DFT results

formula & space group & system & method & remark & result & experimental value \\
\hline
CsRbAu2F8 & Imm2 & - & BEEF-vdW & - & harmonic average of the effective mass of holes over crystal directions 3.852 m_0 & - \\
Ba$_{3}$BPO$_{3}$ & #194 & - & mBJ & - & calculated E$_{gap}$ 2.33 eV & - \\
Mg2CdZnSe4 & P-4m2 & +2% biaxial strain in the (110) plane, other dimensions held & r2SCAN meta-GGA & - & strain energy E$_{s}$ 7.143 meV atom⁻¹; average in-plane stress (tensile positive) 2.111 GPa & - \\
Ba2Ca4SeS5 & C2/m & - & r2SCAN meta-GGA & - & ρ 3.435 g/cm^3; ⟨d$_{NN}$⟩ 2.875 Å; length of lattice vector a 7.405 Å; lattice parameter b 12.74 Å; unit-cell parameter c 7.403 Å; conventional unit cell angle β 111.1 degrees & - \\
KZnP & #194 & - & r2SCAN meta-GGA & - & formation energy -0.59 eV per atom & - \\
GdOF & P4/nmm & - & LDA+U & - & net magnetic moment μ 2.33 Bohr magnetons per atom & - \\
ScZrW$_{4}$ & #216 & (111) in-plane biaxial strain of -2.25% & GGA-PBEsol & - & electronic density of states near the Fermi level (within about 0.2 eV) 0.652 states/eV per atom; strain energy E$_{s}$ 21.50 meV atom⁻¹; average in-plane stress (tensile positive) -8.716 GPa & - \\
PNO & Cc & -1.5% biaxial strain in the (001) plane & r2SCAN meta-GGA & - & strain energy E$_{s}$ 1.940 meV atom⁻¹; average in-plane stress (tensile positive) -1.246 GPa & - \\
Zn3SbI3 & Pm & - & r2SCAN meta-GGA & - & length of lattice vector a 7.212 Å; lattice parameter b 4.404 Å; unit-cell parameter c 7.559 Å; ρ 4.832 g/cm^3; ⟨d$_{NN}$⟩ 2.633 Å; conventional unit cell angle β 90.21 degrees & - \\
MgScPdIn & #216 & - & rSCAN & - & formation energy -0.60 eV per atom & - \\
Sr$_{2}$Ag$_{3}$In & #8 & keeping the Ba$_{2}$Ag$_{3}$In lattice & GGA-PBEsol & - & electronic density of states near the Fermi level (within about 0.2 eV) 0.588 states/eV per atom; direction-averaged ω$_{p}$ 3.361 eV; ρ$_{0λ}$ averaged over transport directions 20.95 10⁻¹⁶ Ω m² & - \\
germanium dioxide & #33 & - & PBEsol+D3 & - & formation energy -1.62 eV per atom & GeO2 (hexagonal, P3121): formation enthalpy -551 kJ/mol (298 K) \\
Ca$_{2}$AuGa$_{3}$ & #8 & - & r2SCAN meta-GGA & - & formation energy -0.68 eV per atom & - \\
Y$_{2}$AgSi & #225 & keeping the La$_{2}$AgSi lattice & DFT-LDA & - & calculated E$_{gap}$ 0.00 eV & - \\
Na2InGaSe4 & I-42m & - & r2SCAN+D3(BJ)-ATM+SOC & - & calculated E$_{gap}$ 1.28 eV & - \\
In$_{4}$AsP$_{3}$ & #8 & - & r2SCAN+D4 & - & m$_{e}$* 0.07 m_0 & - \\
Mn$_{2}$Fe$_{2}$PdPt & #10 & keeping the Mn$_{2}$Fe$_{2}$PdNi lattice & r2SCAN meta-GGA & - & net magnetic moment μ 2.30 Bohr magnetons per atom & - \\
Pb4Se3Te & R3m & - & HISS+SOC & - & calculated E$_{gap}$ 1.07 eV & - \\
BeCa2O3 & Imm2 & - & MACE-MPA-0 (machine-learned potential) & doubtful; without LO-TO splitting & ω$_{max}$(Γ) 566 cm-1 & - \\
A15 Mo$_{3}$Ga & - & - & GGA-PBEsol & - & largest normal-mode wavenumber at the simulation cell's Brillouin-zone center 294.3 cm-1; Poisson's ratio from the Hill-averaged bulk and shear moduli 0.282; speed of sound (longitudinal, polycrystalline) 6.475 km/s; polycrystalline shear wave velocity 3.570 km/s; elastic Debye temperature θ$_{D}$ 482.0 K & - \\
Mg$_{4}$SnGeO$_{8}$ & #156 & - & HSE06 hybrid DFT & - & calculated E$_{gap}$ 4.46 eV & - \\
HfV$_{3}$Pt$_{4}$ & #107 & - & r2SCAN meta-GGA & - & volume 15.4 Å³ per atom & - \\
V2GaC & R-3m & - & r2SCAN meta-GGA & - & volume 11.9 Å³ per atom & - \\
RbAu$_{3}$Si & #160 & (11$\bar{2}$0) plane strained biaxially by +1.5%, remaining dimensions unchanged & HISS & - & calculated E$_{gap}$ 0.30 eV & - \\